Simulation summary

| compound | symmetry | functional | remark | enthalpy of mixing ΔH$_{mix}$ from the Fm$\bar{3}$m end members HfC and HfB [meV atom⁻¹] |
|---|---|---|---|---|
| Hf8B3C5 | I4/mmm | r2SCAN meta-GGA | doubtful | 25.01 |